Computed values

Task: estimate the DFT-PBE result for HgCd5S2Se4 (No. 156) (remark: doubtful: the gap is so narrow that the bands may be inverted).
Answer: direction-averaged hole mass m_h (harmonic mean) 0.117 m_e

Q: What does DFT-PBE give for δ-niobium nitride?
A: The Fermi-surface average of v_F is 8.597 10⁵ m/s and the total-energy difference E − E_P63/mmc is 155.2 meV/atom.

Task: estimate the DFT-HSE06 result for Si6Ge5Sn (No. 8).
Answer: theoretical VBM–CBM gap 0.91 eV

Q: What does PET-MAD-S 1.6 (machine-learned potential) give for InAg2Mg (No. 225) (-4.5% uniaxial deformation along [111])?
A: The volume per atom is 18.3 Å3/atom.